Calculated properties

Crystal	System	Functional	Nearest-neighbor In-C distance (charge state +1) [Å]	off-centre displacement of the In atom at charge +1 [Å]	Nearest-neighbor In-C distance (charge state 0) [Å]	off-centre displacement of the In atom at charge 0 [Å]	Nearest-neighbor In-C distance (charge state -1) [Å]	off-centre displacement of the In atom at charge -1 [Å]
cubic diamond (C)	substitutional indium dopant (In_C)	r2SCAN	1.90	0.02	1.88	0.02	1.89	0.01